{"compound": "PbZnSnSe₄", "space_group": "I4̄, #82", "system": "ε_[001] = -1%, uniaxial", "method": "PET-OMAD-S (machine-learned potential)", "volume [Å³ per atom]": 29.9}
{"compound": "In2Ga6Se5S3", "space_group": "P3m1", "system": "-0.75% biaxial strain in the (0001) plane", "method": "HSE06@PBE", "calculated smallest direct gap [eV]": 1.602}
{"compound": "L12 VRh₃", "method": "GGA-PBEsol", "lowest optical phonon at the zone centre (negative if imaginary) [cm⁻¹]": 134.0}
{"compound": "MgZnO₂", "space_group": "Pmmn, #59", "system": "ε_[001] = +3.6%, uniaxial", "experiment": "Mg0.5Zn0.5O (alloy): band gap = 4.5 eV (film, metastable solid solution)", "method": "r²SCAN", "calculated band gap [eV]": 2.53}
{"compound": "MgAl₂TiO₆", "space_group": "P4/mmm, #123", "method": "rigid-ion Morse (force field)", "lowest optical phonon at the zone centre (negative if imaginary) [cm⁻¹]": -247.2}
{"compound": "15R-silicon carbide", "experiment": "electron mass = 1 m_e (15R)", "method": "WC", "electron effective mass [electron masses]": 0.35}
{"compound": "Cd2Zn3Se5", "space_group": "R3m", "method": "GGA-PBEsol", "volume [Å³ per atom]": 24.6}
{"compound": "BaScInSi2", "space_group": "Cmmm", "system": "+2.4% biaxial strain in the (001) plane, other dimensions held", "method": "GGA-PBE", "remark": "doubtful", "energy relative to the unstrained cell [meV/atom]": 8.912}
{"compound": "Na₂Li₃F₅", "space_group": "I4/mmm, #139", "system": "(001) in-plane biaxial strain of +3%", "method": "GGA-PBEsol", "remark": "doubtful", "hole mass (harmonic mean over directions) [m_e]": 3.419}
{"compound": "D88 pentavanadium trisilicide", "experiment": "density = 5.27 g/cm³ (hexagonal, stabilized by carbon, boron or nitrogen), a = 7.141 Å (Mn5Si3 type, carbon-stabilised)", "method": "GGA-PBE", "density [g/cm³]": 5.313, "mean distance to the nearest neighbour [Å]": 2.449, "lattice constant a [Å]": 7.112, "lattice constant c [Å]": 4.836, "mean distance from the V site to its first shell of neighbours [Å]": 2.749}
{"compound": "CoAu₂Cu₃", "space_group": "P2/m, #10", "system": "(001) in-plane biaxial strain of +0.5%", "method": "PET-OMat-S (machine-learned potential)", "volume [Å³ per atom]": 13.9}
{"compound": "GeSi₂N₄", "space_group": "Cc, #9", "system": "ε_[100] = -0.8%, uniaxial", "method": "SevenNet-0+D3(BJ) (machine-learned potential)", "volume [Å³ per atom]": 10.1}